First-principles data

| formula | symmetry | method | formation enthalpy [eV/atom] |
|---|---|---|---|
| CaCu3HfTc3O12 | P1, triclinic | r2SCAN+U | -1.88 |
| Ti3CdC2 | P6_3/mmc, hexagonal | r²SCAN | -0.78 |
| InO | I4/mmm, tetragonal | r2SCAN+U | -1.62 |
| CsMnBr3 | P6_3/mmc, hexagonal | r2SCAN+U+rVV10 | -1.64 |